Calculated properties

compound  symmetry  system  functional  remark  result
interstitial Ni in amorphous InGaZnO4  -  Fermi level at the middle of the band gap  PBEsol on r²SCAN geometries  not checked against measurements; a learned potential made the glass  most stable charge state 3 e
the transition state in the aqueous cleavage of the Si-Si bond of Si(SiH3)(OH)2-SiH3 (a cluster model of silicon) by water  -  no further explicit waters, etchant at 1 mol/L, direct path with no adduct; at this point: Si-O forms, Si-Si breaks and H transfer  ωB97M-V/SMD//B3LYP-D4  -  Si-Si Wiberg bond order (bond to the leaving group) 0.28; q_IAO(central Si) 1.42 e; IAO charge q(Si) of the leaving atom -0.20 e; Si-O Wiberg bond order (forming bond) 0.46
amorphous Ga-Zn-O with Ga:Zn = 1:5  -  Zn atom (neighbours O at 1.92, 1.95, 1.95 and 2.05 Å; nearest metal Ga at 3.06 Å; 5.05 Å from the defect) at an O vacancy holding one H (charge 0; as H on metal; the missing O was bonded to 4 Zn; nearest metals Zn at 2.0 Å, Zn at 2.0 Å, Zn at 2.1 Å, Zn at 2.3 Å and Zn at 3.5 Å)  HSE06 on r²SCAN geometries  not checked against measurements; a learned potential made the glass; it may ionize in a larger cell; the isotropic part lacks core polarization; this form is never the stable one in HSE06  A_iso(⁶⁷Zn) 13.2 MHz; smallest-magnitude principal value of the ⁶⁷Zn hyperfine tensor 12.4 MHz; intermediate-magnitude ⁶⁷Zn A-tensor principal component 12.8 MHz; ⁶⁷Zn hyperfine principal value (largest in magnitude) 14.4 MHz
gas-phase abstraction Rh(EtCp)(chd) + CH3 → Rh(cyclo[C(CH2CH2)CHCHCHCH])(chd) + CH4  -  chd: 1,3-cyclohexadiene  transition-state theory with Eckart tunneling on PW6B95-D3(BJ)//ωB97X-D3(BJ)  not checked against measurements  log10 rate constant (cm3 molecule-1 s-1, 100 °C, high-P limit) -18.8; log10 rate constant (cm3 molecule-1 s-1, 200 °C, high-P limit) -17.9; log10 rate constant (cm3 molecule-1 s-1, 300 °C, high-P limit) -17.2; log10 rate constant (cm3 molecule-1 s-1, 400 °C, high-P limit) -16.6
amorphous Ga2O3  -  O atom (bonded to 3 Ga; 3.98 Å from the defect) at interstitial H (charge -1; as H on metal; nearest metals Ga at 1.5 Å, Ga at 2.4 Å, Ga at 3.1 Å, Ga at 3.2 Å and Ga at 3.3 Å)  HSE06 on r²SCAN geometries  such values missed their lab check; a learned potential made the glass; usually not the lowest form at this charge  ¹⁷O QCC (C_Q) 5.79 MHz
hydroxyl-terminated monoclinic HfO2(-111) with 2.3 terminal and 2.3 bridged OH per nm²  -  band of the bend of OH bonded to three Hf (the higher in wavenumber of 2 such; one mode per cell) at the reacting site after the step O-H* + O-MoO2Cl* → (O)2MoO2* + HCl (earlier: MoO2Cl2 binds at O-H and loses Cl as HCl), 1.3 nm² per periodic cell  GGA-PBEsol  such values missed their lab check in r2SCAN+rVV10; other bonds also changed, which the equation doesn't show; the product may have lower forms  ν̃_harm 882 cm-1
anatase titanium dioxide  I41/amd  Y substitutional on Ti (Y_Ti), total magnetic moment 2 μB for q = +1 and 1 μB for q = 0  DD-r²SCAN  the same atoms are lower as another defect; the host also self-traps holes; from an extrapolated curve; such barriers missed their lab check, and real ones can be far lower  hole capture barrier Eb (classical, CCD, initial charge state q = 0) 0.02 eV; Marcus barrier for hole capture in charge state 0 0.02 eV
borosilicate glass with a 4:15 molar ratio of boron to silicon (model composition Si30B8O72)  -  reaction B-O + H2 → B-H + H-O of one molecule with one B-O bond, reacting bond B–O, d = 1.37 Å, one site picked for a low TS, attacked B: 3 O neighbours, leaving O: 1 B, 1 Si neighbours at 124° to the bond, initial state with the molecule next to it  r²SCAN+rVV10  the glass is a bond-switching model  internuclear distance r between the attacked boron and the leaving oxygen 1.37 Å; separation between the B under attack and the incoming molecule's attacking H 2.72 Å; distance between the molecule's attacking and transferred hydrogen atoms 0.75 Å; distance between the leaving-group oxygen and the transferring hydrogen 2.73 Å
adsorbed Ta cluster of size n = 5 on Pt(111)  -  lowest in energy among the flat-lying isomers  r²SCAN+rVV10  the program warned about an electronic state  shortest Ta-Ta distance in the cluster 2.68 Å; shortest distance to a surface Pt atom 2.40 Å; net Bader charge of the cluster 4.26 e; net spin magnetisation of the cluster by Hirshfeld partitioning 1.6 Bohr magnetons; cluster adhesion energy referenced to the unrelaxed gas-phase cluster in its supported shape (positive means bound) 23.33 eV
α-cristobalite SiO2(101) with 4.9 single silanols per nm²  -  band of the antisymmetric N-C stretch of CH3 bonded to N (mixed with the rock of CH3 bonded to N; the lower in wavenumber of 2 such; one mode per cell) at the reacting site after the step O-H* + HfCp(NMe2)3 → O-Hf(NMe2)3* + CpH, 1.6 nm² cell  r²SCAN+rVV10  such values missed their lab check in r2SCAN+rVV10; the product may have lower forms  ν̃_harm 1124 cm-1
bare Mo(110) surface  -  intact adsorbed Hf(OtBu)4, coverage = 0.65/nm2  r²SCAN on r²SCAN+rVV10 geometries  -  work function with the adsorbate present 3.07 eV
AlN(10-10), with one OH on each top Al and one H on each top N  -  C atom (bonded to 3 H and Ga; one of 3 alike) of intact adsorbed GaMe3, coverage 1.08 per nm²  PBEsol ΔSCF on r²SCAN+rVV10 geometries  not checked against measurements; the surface is metastable, as it has a lower form  EB(C 1s) − EB(C 1s, C bonded to 3 H and Ga in gas-phase GaMe3) -1.73 eV
wurtzite (B4) ZnO with a bare (10-10) surface  -  surface Zn atom (bonded to 3 O, and to O of the adsorbate; level with the adsorbate-free surface's top heavy atom) beside intact adsorbed EtOH, coverage = 0.75/nm2  PBEsol ΔSCF on r²SCAN+rVV10 geometries  -  ΔBE(Zn 2p3/2) vs. the substrate peak 0.21 eV
surface obtained by adding 2.2 F atoms per nm² to bare Al(110)  -  recoil ejection of F from the surface, PKA: outermost F with 1 F–Al bond to the surface, direction: outward normal, cell: 0.90 nm², temperature: 0 K  r²SCAN  -  d(F–Al) for the bond to the surface before the kick 1.67 Å; atoms-in-molecules (AIM) charge on the kicked F before the impulse -0.88 e; mean Bader charge on the bonded Al neighbors before the kick 0.89 e
B1-phase GaN with Ca occupying 8.33% and Sn occupying 8.33% of cation sites  -  cell and ions relaxed to zero stress, single Ga40Ca4Sn4N48 SQS cell  r²SCAN+rVV10  -  mean net Bader charge of Ga 1.71 e; mean net Bader charge of Sn 2.19 e; mean net Bader charge of Ca 1.45 e; mean net Bader charge of N -1.73 e
β-Si3N4(0001) with 6.0 F and 6.0 NH per nm²  -  ligand transfer F* + SiCl(CH3)3 → Cl* + SiF(CH3)3, which hands Cl to a top Si atom (originally bonded to 3 N and 1 F), 1.50 nm² cell  RPBE//r²SCAN+rVV10  r2SCAN+rVV10 missed its lab check on barriers  activation barrier relative to the adsorbed state 3.02 eV; apparent activation barrier relative to the separated reactants 3.25 eV; barrier for the reverse step, starting from the adsorbed products 2.62 eV; overall energy barrier, desorption included (largest energy rise from any state to any later state) 3.25 eV
isolated V adatom on Ag(111)  -  -  r²SCAN+rVV10  this method missed its lab check on metal adatoms  adatom adsorption energy E_ads (gas-phase atom as zero, negative if bound) -2.309 eV
N2H4* → NH2NH* + H* on Ir(111) with 2.5 Me-amd per nm²  -  1.61 nm² cell, Me-amd: N,N'-dimethylacetamidinate  RPBE//rev-vdW-DF2  -  intrinsic activation energy of the surface step, from the adsorbed reactant 0.87 eV; reverse Ea relative to isolated adsorbed products 0.81 eV
cobalt monosilicide (CoSi)  P213  He bound to the Si vacancy, He coordination: 7 Co + 6 Si  r²SCAN+rVV10 on rescaled r²SCAN geometries  not checked against measurements  ZPE-uncorrected E_bind(He_i–vacancy) with attraction taken as positive 4.05 eV; zero-point-corrected vacancy binding energy E_bind of interstitial He (ZPE from r2SCAN, positive when binding is favorable) 4.06 eV
amorphous Ga-Zn-O with Ga:Zn = 2:1  -  O atom (of a hydroxyl; neighbours Ga at 1.90 Å (which has 4 O), Zn at 2.11 Å (5 O), Zn at 2.14 Å (5 O); H at 1.000 Å; 1.0 Å from the defect) at interstitial H (charge +1; as a hydroxyl; nearest metals Ga at 2.3 Å, Zn at 2.4 Å, Ga at 2.5 Å, Ga at 2.5 Å and Zn at 2.6 Å)  LAK with a full core hole on r²SCAN geometries  such values missed their lab check; a learned potential made the glass  O K-edge absorption onset shift relative to the same atom without the defect 1.92 eV; O K-edge XANES centroid shift (same atom, with defect minus without) 0.66 eV
amorphous InGaZnO4 with 6.9 OH per nm²  -  band of the O-H stretch of OH bonded to Ga (one mode per cell) at the reacting site after the step O-H* + O-ZnEt* → (O)2Zn* + C2H6 (earlier: ZnEt2 binds at O-H and loses Et as C2H6), 1.2 nm² cell  r²SCAN+rVV10  such values missed their lab check in r2SCAN+rVV10; one small patch, and a learned potential made the glass; the product may have lower forms  ν̃_harm 3805 cm-1; fundamental frequency in the Morse oscillator model 3619 cm-1; harmonic wavenumber ν̃ of the deuterated analogue (D instead of H) 2770 cm-1
Hf-for-Ti substitution in amorphous Ti47N33O20  -  average over sites  PBEsol on r²SCAN geometries  not checked against measurements; a learned potential made the glass  ΔE_sub, reference: bulk Hf, bulk Ti 0.24 eV
dissociation of Ta(CH3O)4(NH3)* into Ta(CH3O)4(NH2)* and H* on N-terminated ε-TaN(10-11)  -  -  optB88-vdW//rev-vdW-DF2  the same calculation in rev-vdW-DF2 missed its lab check  intrinsic activation energy of the surface step, from the adsorbed reactant 0.99 eV
α-Al2O3  R-3c  C on Al's site next to Zn on Al's site, charge +2, spin 1, about C1 symmetry, nucleus: O with 3 Al at 1.79 to 1.88 Å, 2.51 Å from the atom with the most spin  DD-PBE0 on HSE06 geometries  -  ¹⁷O A_iso -8.42 MHz; anisotropic part b of the ¹⁷O hyperfine interaction (A∥ = a_iso + 2b) -4.39 MHz; ¹⁷O quadrupolar coupling constant CQ 3.80 MHz; Voronoi spin population of the atom 0.054 electrons